At the r2SCAN+rVV10 level, the reaction C2H4(g) → C2H4* (addition to dangling bonds; one C atom bonds to each site) at an atom of a step's edge and the lower terrace's nearest (bare C and bare Si) on otherwise H-covered 4H-SiC(0001) with bilayer steps (2.62 nm² cell) shows a C-C distance at the transition state (a bond that the reaction forms) of 2.93 Å, a C-Si distance at the transition state (a bond that the reaction forms) of 3.09 Å and a lower bound on the transition state's imaginary frequency of 127 cm-1.

According to r2SCAN+rVV10, the reaction C4H7O* → C3H7* + CO* at a full inhibitor layer of butanoic acid (bound by nPrCOOH → C4H7O* + O* + ½ H2; 3.9 per nm²) on bare Mo(110) slab (surface cell area 1.54 nm²) has a C-C distance at the transition state (a bond that the reaction breaks) of 2.26 Å, a lower bound on the transition state's imaginary frequency of 160 cm-1 and a zero-point correction to the activation barrier of -0.06 eV.

At the r2SCAN+rVV10 level, the reaction C2H2(g) → C2H2* (addition to dangling bonds; one C atom bonds to each site) at two neighbouring top atoms (bare C and bare C) on otherwise hydrogen-terminated diamond(111) (0.88 nm² supercell) (remark: its electronic state is in doubt) shows a C-C distance at the transition state (a bond that the reaction forms, shorter of two) of 2.65 Å, a C-C distance at the transition state (a bond that the reaction forms, longer of two) of 2.70 Å and a lower bound on the transition state's imaginary frequency of 186 cm-1.

At the r2SCAN+rVV10 level, the reaction C2F3O2* → CF3* + CO2 at a full inhibitor layer of CF3COOH (bound by CF3COOH → C2O2F3* + ½ H2; 6.3 per nm²) on bare Ru(0001) slab (surface cell area 1.57 nm²) (remark: other bonds change too) shows a C-C distance at the transition state (a bond that the reaction breaks) of 1.99 Å, a O-Ru distance at the transition state (a bond that the reaction breaks, shorter of two) of 2.03 Å, a O-Ru distance at the transition state (a bond that the reaction breaks, longer of two) of 2.92 Å and a lower bound on the transition state's imaginary frequency of 265 cm-1.